Simulation summary

compound & case & functional & remark & result \\
\hline
regular Zn-O bond near the a-HfO$_2$/a-InGaZn$_4$O$_7$ interface & 0.2 Å into the amorphous HfO2 from interface 1, total charge 0, reaction: among the atoms of Zn-O + HF, a step that breaks Zn-O, Zn-O, Hf-O, Hf-F, Hf-O, Hf-O, Hf-F, Hf-O and O-H and forms Ga-O, Hf-O, Hf-O, Hf-O, Hf-F, Hf-F and O-H & r²SCAN+rVV10 & one path at one site in one model; not checked against measurements & E$_{IS}$ relative to neutral site + HF(g) -1.44 eV; energy of the reaction-path end point relative to the neutral site and HF at infinite separation -1.03 eV \\
regular In-O bond near the a-SiO$_2$/a-InGaZnO$_4$ interface & 1.8 Å into the amorphous InGaZnO4 from interface 1, total charge 0, reaction: among the atoms of In-O + HF, a step that breaks In-O, In-O, Zn-O, Zn-F, Zn-O and O-H and forms In-O, In-F, Zn-O, Zn-O and O-H & r2SCAN meta-GGA & one path at one site in one model; may include a change elsewhere in the stack; not checked against measurements & E$_{IS}$ relative to neutral site + HF(g) -0.31 eV; energy of the reaction-path end point relative to the neutral site and HF at infinite separation -0.39 eV \\
regular Hf-O bond near the a-HfO$_2$/a-SiO$_2$ interface & 2.1 Å into the amorphous HfO2 from interface 1, total charge 0, reaction: Hf-O + HF → Hf-F + H-O & r²SCAN+rVV10 & one path at one site in one model; not checked against measurements & E$_{IS}$ relative to neutral site + HF(g) -0.32 eV; transition-state energy relative to the isolated neutral site and gas-phase HF 0.80 eV; energy of the reaction-path end point relative to the neutral site and HF at infinite separation 0.74 eV \\
regular Si-N bond near the interface of nitrided SiO2 on Si(001) & 1.5 Å into the amorphous SiO2 from interface 1, total charge 0, reaction: Si-N + HF → Si-F + H-N & r2SCAN meta-GGA & one path at one site in one model; may include a change elsewhere in the stack; not checked against measurements & E$_{IS}$ relative to neutral site + HF(g) 0.23 eV; transition-state energy relative to the isolated neutral site and gas-phase HF 0.86 eV; energy of the reaction-path end point relative to the neutral site and HF at infinite separation -0.45 eV \\